Rb2NaSbO4 (I-4), on the lattice of K2NaSbO4 | B1WC | computed band-gap energy 4.4 eV
MnPd11 (Immm), under biaxial strain of +1.6% in the (001) plane, other dimensions fixed | DFT (r2SCAN) (remark: not the ground state) | computed band-gap energy 0.0 eV
Sr3Mg2Bi4 (C2/m) | DFT (LDA) | computed band-gap energy 0.0 eV
Zn4S2SeTe (P3m1), +1% uniaxial strain along [0001] | GLLB-SC | computed band-gap energy 0.7 eV